First-principles data

crystal  case  method  remark  result
freestanding (011)-oriented HfO₂ thin film 8 cation layers thick, cut from the ferroelectric orthorhombic Pca2_1 phase  c-axis polarization, per 37 Å² cell: 1 extra F⁻ on the positive side, 1 extra H⁺ on the negative side  r2SCAN+rVV10  not checked against measurements  average M–O_2c bond length on the negative polar face 2.05 Å; average net Bader charge of O with 2 cation neighbors at the P− surface -1.31 e; average M–O_3c bond length on the negative polar face 2.11 Å; average net Bader charge of O with 3 cation neighbors at the P− surface -1.31 e; average M–(μ_2-OH) bond length at the P− surface 2.19 Å; Bader charge averaged over OH species bonded to 2 cations at the surface with negative bound charge -0.71 e
freestanding (100)-oriented ZrO₂ thin film 4 cation layers thick, cut from the ferroelectric orthorhombic Pca2_1 phase  uncapped clean surfaces, c-axis polar  r2SCAN+rVV10  not checked against measurements; it may have no barrier to the lower form; only metastable  mean bond distance from O to its 2 nearest-neighbor cations at the surface where the vacuum level is lower 2.03 Å; average QTAIM atomic charge of O coordinated to 2 cations at the surface with the lower vacuum level -1.27 e; mean bond distance from O to its 3 nearest-neighbor cations at the surface where the vacuum level is lower 2.09 Å; average QTAIM atomic charge of O coordinated to 3 cations at the surface with the lower vacuum level -1.32 e; mean bond distance from O to its 4 nearest-neighbor cations at the surface where the vacuum level is lower 2.25 Å; average QTAIM atomic charge of O coordinated to 4 cations at the surface with the lower vacuum level -1.35 e
a free-standing (101) film of 5 cation layers cut from monoclinic (P21/c) Hf0.5Zr0.5O2  Hf and Zr in alternate planes, bare  r2SCAN+rVV10  not checked against measurements  average bond length of 2-fold coordinated O at the surface with the higher vacuum level 1.99 Å; mean Bader charge qB of oxygen with 2 cation neighbours at the face where the vacuum level is higher -1.26 e; average bond length of 3-fold coordinated O at the surface with the higher vacuum level 2.10 Å; mean Bader charge qB of oxygen with 3 cation neighbours at the face where the vacuum level is higher -1.30 e; average bond length of 4-fold coordinated O at the surface with the higher vacuum level 2.21 Å; mean Bader charge qB of oxygen with 4 cation neighbours at the face where the vacuum level is higher -1.38 e